Computed values

monocation [Ga(C2H2O2S)(H2O)4]⁺ in water solution, octahedral, singlet, ligand bound by 1 carboxyl O and 1 thiol S; ligand, in any protonation state: thioglycolate by B3LYP-D4/C-PCM with no outer waters => largest harmonic wavenumber 3801 cm^-1
dimerized Si0.5Ge0.5(100)-(2×1) with all dimer atoms singly capped by hydrogen, etch step (*Ge)(*GeH)(*Si)Si(OH) + H2O(g) → (*Ge)(*Si)Si(OH)2 + *GeH2 (H2O breaking the Si-Ge dimer bond), reactant geometry at Si: r(Si–O) = 1.66, r(Si–Si) = 2.36, r(Si–Ge) = 2.40 and 2.46 Å, scissile bond 2.46 Å, A_cell = 1.22 nm² by r2SCAN+rVV10 (remark: its k-points omit Γ, so the gap may be too wide; one random arrangement of the alloy) => HOMO level of the slab before the etch step (E_vac = 0) -4.92 eV, slab LUMO energy vs. vacuum before the reaction step -3.29 eV